According to HSE06 on r²SCAN+rVV10 geometries, a slab model of the orthorhombic Pca21 ZrO2 (011) surface (free-standing, 8 cation layers) (polar axis c, with 1 × (OH⁻ added on the positive face and H⁺ added on the negative face) per 38 Å² cell) (remark: this method missed its lab check; sensitive to the arrangement of H; the k-mesh can miss a band edge) has an ionization energy from the bulk VBM at the positive polar surface of 8.09 eV and an ionisation energy from the bulk band edge (polarisation's negative face) of 6.77 eV.